DFT results

* intermetallic FeCo5In4 in P4/mmm: r²SCAN ε2^inter(3 eV) 11, ε2^inter(5 eV) 11
* Cu3PS4 in P-43m: r²SCAN ε2^inter(3 eV) 8.6, ε2^inter(5 eV) 4.2
* Ti3MnCo2 in P4/mmm: r²SCAN ε2^inter(3 eV) 29, ε2^inter(5 eV) 9.9
* intermetallic Zr8Co2Zn in C2/m: r²SCAN ε2^inter(0.5 eV) 66, ε2^inter(0.75 eV) 53, ε2^inter(1 eV) 43, ε2^inter(1.25 eV) 38, ε2^inter(1.5 eV) 34, ε2^inter(2 eV) 25
* MnRuPtZn in F-43m: r²SCAN ε2^inter(3 eV) 19, ε2^inter(5 eV) 7.4
* La2CoAgN (lanthanum cobalt silver nitride) in P4/mmm: r²SCAN ε2^inter(3 eV) 7.9, ε2^inter(5 eV) 5.5
* Ba3PdP4 (barium palladium phosphide) in Immm: r2SCAN+rVV10 ε2^inter(3 eV) 8.6, ε2^inter(5 eV) 6.9
* intermetallic NbIrGa in P-6m2: r²SCAN ε2^inter(3 eV) 20, ε2^inter(5 eV) 17
* Sr2Ag3Sn in Cm: r²SCAN ε2^inter(0.5 eV) 38, ε2^inter(0.75 eV) 38, ε2^inter(1 eV) 31, ε2^inter(1.25 eV) 27, ε2^inter(1.5 eV) 24, ε2^inter(2 eV) 21
* RhAl2 in Fd-3m: r²SCAN ε2^inter(3 eV) 12, ε2^inter(5 eV) 8.6
* intermetallic Sc5AuGa4 in P4/mmm: r²SCAN ε2^inter(0.5 eV) 40, ε2^inter(0.75 eV) 40, ε2^inter(1 eV) 40, ε2^inter(1.25 eV) 38, ε2^inter(1.5 eV) 34, ε2^inter(2 eV) 22
* intermetallic La8NiIr3Au4 in R-3m: r²SCAN ε2^inter(0.5 eV) 49, ε2^inter(0.75 eV) 20, ε2^inter(1 eV) 22, ε2^inter(1.25 eV) 28, ε2^inter(1.5 eV) 32, ε2^inter(2 eV) 14
* SrRhGe2 (strontium rhodium germanide) in Cmcm: r²SCAN ε2^inter(3 eV) 7.0, ε2^inter(5 eV) 6.0
* intermetallic Pd4CuAu in P4/mmm: r²SCAN ε2^inter(0.5 eV) 69, ε2^inter(0.75 eV) 53, ε2^inter(1 eV) 38, ε2^inter(1.25 eV) 30, ε2^inter(1.5 eV) 24, ε2^inter(2 eV) 17
* Ta2PdSe4S2 in C2/m: r2SCAN+rVV10 ε2^inter(3 eV) 13, ε2^inter(5 eV) 10
* intermetallic WRhPt2 in I-4m2: r²SCAN ε2^inter(3 eV) 35, ε2^inter(5 eV) 8.0
* Y2AgSb4 (yttrium silver antimonide) in P-4m2: r2SCAN+rVV10 ε2^inter(0.5 eV) 33, ε2^inter(0.75 eV) 24, ε2^inter(1 eV) 26, ε2^inter(1.25 eV) 21, ε2^inter(1.5 eV) 12, ε2^inter(2 eV) 9.4
* Ca5Y3Se8 (calcium yttrium selenide) in R-3m: r2SCAN+rVV10 ε2^inter(3 eV) 0.61, ε2^inter(5 eV) 5.4
* intermetallic Mn3Ga in P4mm: r²SCAN ε2^inter(3 eV) 12, ε2^inter(5 eV) 7.9
* SrMgSi2 (strontium magnesium silicide) in Pnma: r²SCAN ε2^inter(3 eV) 18, ε2^inter(5 eV) 7.6
* Li2Au2GaGe (lithium gold gallium germanide) in P-6m2: r²SCAN ε2^inter(3 eV) 10, ε2^inter(5 eV) 4.0
* Au5Bi2Sb2 (gold bismuth antimonide) in C2/m: r2SCAN+rVV10 ε2^inter(3 eV) 11, ε2^inter(5 eV) 5.5
* Rh2SiBi in Pmc21: r²SCAN ε2^inter(0.5 eV) 19, ε2^inter(0.75 eV) 25, ε2^inter(1 eV) 26, ε2^inter(1.25 eV) 26, ε2^inter(1.5 eV) 22, ε2^inter(2 eV) 22
* Ni9SnSi2 (nickel tin silicide) in P4/mmm: r²SCAN ε2^inter(3 eV) 8.5, ε2^inter(5 eV) 8.4